First-principles data

* Ga$_{7}$NP$_{2}$As$_{4}$ [P1]: r²SCAN unit cell dimension a 3.859 Å, b lattice parameter 6.657 Å, unit-cell parameter c 11.47 Å
* WCo$_{2}$Pt intermetallic [I$\bar{4}$m2], (100) slab, 3.7 Å thick film: HSE electronic DOS in a window of about ±0.2 eV centered on the Fermi energy 0.410 states/eV per atom, degree of spin polarisation around E$_{F}$ 26.68 %, maximum atom-resolved spin moment 2.056 μB
* nickel gallium selenide Ni$_{5}$GaSe$_{8}$ [I$\bar{4}$m2], neutral point defect Vac$_{Se}$ (next to 4 Ni), calculated in a cell of 28 atoms: GGA-PBEsol electronic DOS in a window of about ±0.4 eV centered on the Fermi energy 0.625 states/eV per atom
* MgPd6Zn5 [Cmmm], neutral Zn vacancy (site 3 of 3), 36-atom cell, from the pure elements: HSE (remark: doubtful: it includes the strain energy of another functional's geometry) formation enthalpy 1.66 eV